DFT results

At the HSE06 level, the vanadium germanide V10Ge7 (P-31m, trigonal) shows a density of electronic states g(E) within roughly 0.4 eV on either side of the Fermi level of 0.508 states/eV per atom.
According to r2SCAN+rVV10, Ni_Zn in YSc2Zn intermetallic (P4/mmm, tetragonal) (1/8 substitution) has a density of electronic states g(E) within roughly 0.4 eV on either side of the Fermi level of 1.158 states/eV per atom.
At the r2SCAN level, the strontium nickel aluminum germanide Sr3NiAl3Ge2 (P31m, trigonal) shows a density of electronic states g(E) within roughly 0.4 eV on either side of the Fermi level of 0.421 states/eV per atom.
According to r2SCAN, V_O^0 in barium bismuth oxide Ba5Bi3O (Fmmm, orthorhombic) (periodic cell with 36 atoms) has a density of electronic states g(E) within roughly 0.4 eV on either side of the Fermi level of 0.222 states/eV per atom.
At the BEEF-vdW level, Pt2Ge (P31m) shows a density of electronic states g(E) within roughly 0.4 eV on either side of the Fermi level of 0.245 states/eV per atom.
At the LDA level, Ti2IrAl3 (P63/mmc) shows a density of electronic states g(E) within roughly 0.4 eV on either side of the Fermi level of 1.020 states/eV per atom and a largest single-site spin moment (m_max) of 0.001 μB.
According to r2SCAN+D3(BJ)-ATM+SOC, S_i^0 in indium sulfide In5S8 (I-4m2, tetragonal) (periodic cell with 26 atoms) has a density of electronic states g(E) within roughly 0.4 eV on either side of the Fermi level of 0.042 states/eV per atom.
According to r2SCAN+rVV10, Fe substituting for Pt (5-fold site) in CaPt2GaSi (Cmme) (1 in 12) has a density of electronic states g(E) within roughly 0.4 eV on either side of the Fermi level of 0.516 states/eV per atom, a near-EF spin polarization of -4.27 %, a total magnetic moment per cell of 2.885 μB and a largest single-site spin moment (m_max) of 2.592 μB.
At the r2SCAN+rVV10 level, Mo_V in VNbCSn (P-3m1, trigonal) (1/8 substitution) shows a density of electronic states g(E) within roughly 0.4 eV on either side of the Fermi level of 0.600 states/eV per atom.
According to AM05, Mn substituting for Pt in Pt2Si (I4/mmm) (1 in 16) has a density of electronic states g(E) within roughly 0.4 eV on either side of the Fermi level of 0.323 states/eV per atom.
At the PBEsol level, Ta3Pd2 (I4/mmm) shows a density of electronic states g(E) within roughly 0.4 eV on either side of the Fermi level of 0.727 states/eV per atom, a GH of 72.60 GPa, a polycrystalline Young's modulus (Hill) of 196.2 GPa, a second-order elastic constant C11 of 271.0 GPa, a second-order elastic constant C12 of 223.8 GPa and a second-order elastic constant C13 of 173.1 GPa.
At the HSE06 level, Sr2Au4Ga3Al intermetallic (P-4m2, tetragonal) shows a density of electronic states g(E) within roughly 0.4 eV on either side of the Fermi level of 0.377 states/eV per atom.
According to r2SCAN+SOC, Zn3GeSb4 (I-42m, tetragonal) has a density of electronic states g(E) within roughly 0.4 eV on either side of the Fermi level of 0.439 states/eV per atom.
At the SOGGA level, the hafnium titanium nickel silicide HfTiNi2Si2 (Pmn21, orthorhombic) shows a density of electronic states g(E) within roughly 0.4 eV on either side of the Fermi level of 0.488 states/eV per atom.
At the r2SCAN level, Vac_V^0 in V2NiAu intermetallic (P4/mmm, tetragonal) (periodic cell with 32 atoms) shows a density of electronic states g(E) within roughly 0.4 eV on either side of the Fermi level of 0.976 states/eV per atom.
At the OFR2 level, As_Ge in chromium germanide Cr3Ge (Pm-3n, cubic) (1/8 substitution) shows a density of electronic states g(E) within roughly 0.4 eV on either side of the Fermi level of 0.777 states/eV per atom.
According to rVV10, SiGe3S4 (Cm, monoclinic) has a density of electronic states g(E) within roughly 0.4 eV on either side of the Fermi level of 0.082 states/eV per atom and a formation energy referenced to the Cmc21 phases of SiS and GeS of 5.087 meV per atom.
At the r2SCAN level, Si substituting for In (next to 1 As and 5 Sb) in In7As3Sb4 (C2/m) (1 in 21) shows a density of electronic states g(E) within roughly 0.4 eV on either side of the Fermi level of 0.468 states/eV per atom.
According to rVV10, V_Zr^0 in zirconium tantalum niobium telluride Zr2TaNbTe8 (P-3m1, trigonal) (periodic cell with 36 atoms) has a density of electronic states g(E) within roughly 0.4 eV on either side of the Fermi level of 0.630 states/eV per atom.
At the r2SCAN level, SrIn8 intermetallic (I4/mmm, tetragonal) shows a density of electronic states g(E) within roughly 0.4 eV on either side of the Fermi level of 0.424 states/eV per atom.
According to PBEsol, Y3Ag3Al8 intermetallic (C2/m, monoclinic) has a density of electronic states g(E) within roughly 0.4 eV on either side of the Fermi level of 0.349 states/eV per atom.
According to r2SCAN+rVV10+SOC, Al substituting for Ge (site 1 of 2) in Ni2Ge (P-62m) (1 in 9) has a density of electronic states g(E) within roughly 0.4 eV on either side of the Fermi level of 0.552 states/eV per atom.
At the r2SCAN level, Zr_Hf (14-fold site) in Hf2NiCu3Al2 intermetallic (P3m1, trigonal) (1/8 substitution) shows a density of electronic states g(E) within roughly 0.4 eV on either side of the Fermi level of 0.401 states/eV per atom.
At the r2SCAN level, V5W4 intermetallic (I4/mmm, tetragonal) shows a density of electronic states g(E) within roughly 0.4 eV on either side of the Fermi level of 0.982 states/eV per atom.